Calculated properties

When copper substituting for nickel (site 2 of 7) in PdNi₇Ge₄ (Pm, No. 6) (1 of 14 replaced) is calculated with r2SCAN meta-GGA, the DOS within ~0.4 eV of EF is 0.429 states/eV per atom.
When gallium substituting for germanium in Sc₄Ir₇Ge₆ (Im3̄m, No. 229) (1 of 12 replaced) is calculated with HSE06 hybrid DFT, the DOS within ~0.4 eV of EF is 0.315 states/eV per atom.
When a neutral rhodium vacancy (next to 3 Ga, 4 La and 3 Rh) in La₃Rh₄Ga₂ (C2/m, No. 12) (supercell of 27 atoms) is calculated with r²SCAN+SOC, the DOS within ~0.4 eV of EF is 0.619 states/eV per atom.
When HfNi₆Ga₆ (C2/m, No. 12) is calculated with optPBE-vdW, the DOS within ~0.4 eV of EF is 0.601 states/eV per atom.
When a neutral P interstitial in NiHfP2 (P4/nmm) (32-atom cell) is calculated with HSE06 hybrid DFT (remark: doubtful: the average over energy may be far from the value at the Fermi level itself, and can even change the other way), the DOS within ~0.4 eV of EF is 0.254 states/eV per atom.
We ran WC on HfV (Pm3̄m, No. 221) and found that its DOS within ~0.4 eV of EF is 1.575 states/eV per atom, its DOS spin polarization near EF is -12.53 %, its max. atomic spin moment ms is 1.408 μ_B and its ΔE_mix vs. Im3̄m V and Im3̄m Hf is 105.2 meV/atom.
We ran DFT (PBEsol) on a neutral Rh vacancy (6-fold site) in MnRh5Se8 (I-4m2) (28-atom cell) and found that its DOS within ~0.4 eV of EF is 0.548 states/eV per atom, its DOS spin polarization near EF is 6.43 %, its net spin magnetic moment per cell is 5.874 μ_B and its max. atomic spin moment ms is 3.259 μ_B.
We ran r2SCAN meta-GGA on copper substituting for nickel in MnFe₂Ni (P4mm, No. 99) (1 of 9 replaced) and found that its DOS within ~0.4 eV of EF is 0.790 states/eV per atom, its DOS spin polarization near EF is -15.74 % and its max. atomic spin moment ms is 3.131 μ_B.
When Rh₃Cu₄ (I4/mmm, No. 139) is calculated with DFT (PBEsol), the DOS within ~0.4 eV of EF is 0.996 states/eV per atom, the shear modulus (VRH average) is 80.77 GPa, the Hill-averaged Young's modulus is 214.8 GPa, the elastic stiffness coefficient c11 is 313.4 GPa, the elastic stiffness coefficient c12 is 153.0 GPa and the elastic stiffness coefficient c13 is 186.8 GPa.
We ran r2SCAN meta-GGA on Y5Ga3 (C2/m) and found that its DOS within ~0.4 eV of EF is 0.804 states/eV per atom.
We ran DFT (PBEsol) on a neutral palladium vacancy in LaPd₂O₄ (I4₁/a, No. 88) (supercell of 28 atoms) and found that its DOS within ~0.4 eV of EF is 0.748 states/eV per atom.
When platinum substituting for nickel in CoNiCu₅ (I4mm, No. 107) (1 of 5 replaced) is calculated with DFT (PBEsol), the DOS within ~0.4 eV of EF is 0.595 states/eV per atom, the DOS spin polarization near EF is -39.75 %, the net spin magnetic moment per cell is 10.17 μ_B and the max. atomic spin moment ms is 1.663 μ_B.
We ran rev-vdW-DF2 on BaBi2 (I41/amd) and found that its DOS within ~0.4 eV of EF is 0.527 states/eV per atom.
We ran HISS on MnFe₆Co₇ (P2/m, No. 10) and found that its DOS within ~0.4 eV of EF is 0.257 states/eV per atom, its DOS spin polarization near EF is -20.52 % and its max. atomic spin moment ms is 3.764 μ_B.
When Pt₄Au (C2/m, No. 12) is calculated with WC, the DOS within ~0.4 eV of EF is 1.270 states/eV per atom.
We ran HISS on MoRu₂Ni₂ (I4mm, No. 107) and found that its DOS within ~0.4 eV of EF is 0.722 states/eV per atom.
We ran r2SCAN meta-GGA on rhenium substituting for cobalt in CsCl-type cobalt monosilicide (Pm3̄m, No. 221) (1 of 16 replaced) and found that its DOS within ~0.4 eV of EF is 0.344 states/eV per atom, its DOS spin polarization near EF is -29.20 %, its net spin magnetic moment per cell is 13.3 μ_B and its max. atomic spin moment ms is 0.990 μ_B.
We ran r²SCAN+SOC on aluminum substituting for boron in Pt₃B (P222₁, No. 17) (1 of 8 replaced) and found that its DOS within ~0.4 eV of EF is 0.477 states/eV per atom.
When Sr₅Ga₉ (R3̄m, No. 166) is calculated with DFT (PBEsol), the DOS within ~0.4 eV of EF is 0.408 states/eV per atom.
When Cd substituting for Au in L10 AuCu (P4/mmm) (1 in 16) is calculated with r2SCAN meta-GGA, the DOS within ~0.4 eV of EF is 0.272 states/eV per atom.
We ran TASK on a neutral native barium interstitial in Ba₃YFe₂O₉ (P3̄m1, No. 164) (supercell of 30 atoms) and found that its DOS within ~0.4 eV of EF is 0.060 states/eV per atom, its DOS spin polarization near EF is 81.72 %, its net spin magnetic moment per cell is 16 μ_B and its max. atomic spin moment ms is 3.945 μ_B.
We ran rVV10 on a neutral selenium vacancy (site 3 of 3) in WSe₆ICl₆ (P1̄, No. 2) (supercell of 28 atoms) and found that its DOS within ~0.4 eV of EF is 0.586 states/eV per atom.
We ran DFT (PBEsol) on a neutral platinum-on-gold antisite in Ca₂PtAuN (P4/mmm, No. 123) (supercell of 30 atoms) and found that its DOS within ~0.4 eV of EF is 0.405 states/eV per atom.
We ran N12 on a neutral copper-on-nickel antisite in NiCuAl₃ (R3m, No. 160) (supercell of 35 atoms) and found that its DOS within ~0.4 eV of EF is 0.348 states/eV per atom.
When a neutral Mo vacancy in TaMo2SnS8 (P-6m2) (36-atom cell) is calculated with rev-vdW-DF2, the DOS within ~0.4 eV of EF is 0.294 states/eV per atom.
We ran r2SCAN meta-GGA on Cr substituting for Pt (next to 5 Se and 1 Te) in Pt2Se3Te (C2/m) (1 in 12) and found that its DOS within ~0.4 eV of EF is 0.193 states/eV per atom, its DOS spin polarization near EF is 2.24 %, its net spin magnetic moment per cell is 2.945 μ_B and its max. atomic spin moment ms is 3.005 μ_B.
We ran rMS-RPBEl on K2NbCl6 (P4/mnc) and found that its DOS within ~0.4 eV of EF is 0.820 states/eV per atom.
When PdAu₂Cu₄Sn₅ (P3m1, No. 156) is calculated with DFT (PBEsol), the DOS within ~0.4 eV of EF is 0.409 states/eV per atom.
We ran HISS on a neutral chromium-on-gallium antisite in V₄Cr₃Ga (P4/mmm, No. 123) (supercell of 32 atoms) and found that its DOS within ~0.4 eV of EF is 0.669 states/eV per atom.
We ran HSE06 hybrid DFT on a neutral Ni-on-Mg antisite in Mg4RhNi (I422) (24-atom cell) and found that its DOS within ~0.4 eV of EF is 0.375 states/eV per atom.
When gallium substituting for tantalum in alpha-ditantalum carbide (P3̄m1, No. 164) (8.33% Ga doping) is calculated with r²SCAN+SOC, the DOS within ~0.4 eV of EF is 0.296 states/eV per atom.
When sulfur substituting for carbon in Nb₂AlC MAX phase (P6₃/mmc, No. 194) (1 of 8 replaced) is calculated with DFT (PBEsol), the DOS within ~0.4 eV of EF is 0.401 states/eV per atom.